r²SCAN+rVV10 gives MgZnTeSe in R3m (300 K) a frequency below which phonons contribute 50% of κL of 39 cm⁻¹ and a frequency below which phonons contribute 90% of κL of 89 cm⁻¹.